First-principles data

When SrSnO3 with the ilmenite structure (R-3, stress-free) is calculated with r²SCAN+rVV10 (remark: not checked against measurements; the ilmenite-type cell's phonons weren't tested), the average length of the bonds to strontium is 2.495 Å, the effective co-ordination number of strontium is 5.7, the average length of the bonds to tin is 2.090 Å and the effective co-ordination number of tin is 6.
We ran HSE06-D3(BJ)//r²SCAN+rVV10 on the reaction O-H* + AlMe2(OiPr) → O-AlMe(OiPr)* + CH4 (AlMe2(OiPr) = isopropoxodimethylaluminium) on Cu2O(100) with 5.6 bridging OH/nm² (model of native copper oxide) (supercell area of 1.43 nm²) (remark: not checked against measurements) and found that its reaction energy with the products still adsorbed, referenced to the separated reactants is -2.52 eV, its overall energy change of reaction from isolated reactants to isolated products is -2.23 eV, its ΔE_r for non-interacting reactants going to non-interacting products, with the surface annealed is -2.53 eV and its E_des of the gaseous product is 0.29 eV.
When a C_O-H_i pair in monoclinic HfO2 (on O bonded to 3 Hf at 2.08 Å on average, magnetization 0 μB per cell at charge +1 and 1 μB per cell at charge 0) is calculated with DD-r²SCAN (remark: it has rearranged away from the named sites; one charge is never the lowest (negative U)), the ΔQ (+1/0) is 5.79 amu^½ Å and the ΔR_max between charge states +1 and 0 is 0.78 Å.
We ran r²SCAN-D4//ωB97X-D3(BJ) on gaseous MoF3Cl⁻ (quartet, anion of: chlorotrifluoromolybdenum) (remark: the doublet is spin-contaminated, so the true gap may differ much) and found that its ΔE_elec (doublet − quartet) is 0.38 eV.